Lu2SO2 (space group Ima2) | MACE-MPA-0+D3(BJ) (machine-learned potential) (remark: doubtful: the cell and its end members may not have kept one structure) | formation energy referenced to the R-3c phases of Lu2S3 and Lu2O3: 92.41 meV atom⁻¹